Simulation summary

alpha-cristobalite SiO2 (101) surface carrying 4.9 × 10¹⁴ single silanols/cm², band of the Si-O stretch of O bonded to La and Si (the lower in wavenumber of 2 such; one mode per cell) at the reacting site before the step La-O-H* + HfCl4 → La-O-HfCl3* + HCl (earlier: LaCp3 binds at O-H and loses Cp as CpH, then H2O replaces the grafted group's Cp with OH, releasing CpH (twice)), 1.6 nm² cell by DFT-PBEsol (remark: not checked against measurements; other bonds also changed, which the equation doesn't show; rough, from few k-points) => sum of the two in-plane components of the infrared intensity per cell 490 km/mol
Si(001)-(2×1) surface terminated with hydrogen except at the reaction site, band of the Ge-B stretch of BH2 bonded to Ge and Si (mixed with the bend of SiH bonded to B and two Si; skeletal bend at SiH bonded to B and two Si; the lower in wavenumber of 2 such; one mode per cell) at the reacting site after the step BH3(g) → BH2* + H* (at the two atoms of one dimer (bare Si and bare Ge)), 2.4 nm² cell by r2SCAN+rVV10 (remark: not checked against measurements; other bonds also changed, which the equation doesn't show; the product may have lower forms) => IR band intensity per simulation cell (electric field along the surface normal) 0.8 km/mol